Calculated properties

We ran r2SCAN, under hydrostatic pressure on Cs₂PbHgF₆ (space group Fm3̄m, #225) and found that its bulk modulus under hydrostatic pressure is 15 GPa.
When Ir₃CuSn₄ (space group I4̄2m, #121) is calculated with r2SCAN, the density is 9.09 g/cm3, the formation energy ΔE_cp relative to the most competing phases is 691 meV per atom, the energy of cohesion is 4.34 eV/atom and the density of states at the Fermi level is 0.45 per eV per atom.